According to r²SCAN+rVV10, the reaction O-SiH2(NEt2)* → O-SiH2(NHEt)* + CH2=CH2 (alkene elimination; following O-H* + SiH2(NEt2)2 → O-SiH2(NEt2)* + HNEt2; the grafted Si is bonded to one O of the surface) on amorphous SiO2 surface bearing 4.1 OH groups per nm² (1.45 nm² surface cell) (remark: one patch of a glass that a learned potential made) has a bond distance of the new O-H bond in the product state of 1.02 Å and a bond distance of the new N-H bond in the product state of 1.02 Å.